Calculated properties

compound; system; functional; remark; result
reaction Ru(C2H5)Cp(CO)2* → Ru(CH3CH)Cp(CO)2* + H* on Ru(0001) precovered with 5.0 O per nm²; slab area 1.59 × 10⁻¹⁴ cm² per cell; harmonic transition-state theory on optB88-vdW//rev-vdW-DF2; "the same calculation in rev-vdW-DF2 missed its lab check on clean surfaces' barriers; may be too fast, as any rise to the separated fragments isn't counted"; "log10 kf(200 °C) in s⁻¹ 7.3; log10 kf(300 °C) in s⁻¹ 8.2; log10 kf(400 °C) in s⁻¹ 8.8"
reaction Ir(Me-amd)(CO)2* → Ir(Me-amd)(CO)* + CO* on Ir(111) precovered with 11.2 Al per nm²; 1.61 nm² cell, Me-amd: N,N'-dimethylacetamidinate; harmonic transition-state theory on r2SCAN+rVV10//rev-vdW-DF2; "the same calculation in rev-vdW-DF2 missed its lab check on clean surfaces' barriers; the surface itself rearranges; an adsorbed state may be short-lived; the barrier may be far too high, as the path may not begin at the reactant's lowest pose; the search may have missed a lower arrangement of the layer; may be too fast, as any rise to the separated fragments isn't counted"; "log10 kf(200 °C) in s⁻¹ -6.1; log10 kf(300 °C) in s⁻¹ -2.6; log10 kf(400 °C) in s⁻¹ -0.1"
splitting of surface-bound (CH3)3CN into adsorbed CH3C(CH2)(CH3)N and one hydrogen adatom on the silicon-terminated (112) face of tetragonal MoSi2 precovered with 7.3 nitrogen atoms per square nanometer; slab area 1.24 × 10⁻¹⁴ cm² per cell; harmonic transition-state theory on RPBE//rev-vdW-DF2; "the surface itself rearranges; an adsorbed state may be short-lived; the layer has a lower arrangement that the search missed; may include a further rebuilding of the surface"; "log10 kf(200 °C) in s⁻¹ -5.8; log10 kf(300 °C) in s⁻¹ -2.5; log10 kf(400 °C) in s⁻¹ -0.3"
AlHI* → AlI* + H* on D0₂₃-ZrAl3(110), Al-terminated; -; harmonic transition-state theory on optB88-vdW//rev-vdW-DF2; the same calculation in rev-vdW-DF2 missed its lab check on barriers; "log10 kf(200 °C) in s⁻¹ 10.6; log10 kf(300 °C) in s⁻¹ 11.2; log10 kf(400 °C) in s⁻¹ 11.5; log10 of the reverse rate constant in s⁻¹ at 300 °C, per site at unit coverages 11.9"